Q: What does r2SCAN give for AgSeO2F in P21/m?
A: The average Ag-site bond length (7 nearest neighbors) is 2.649 Å.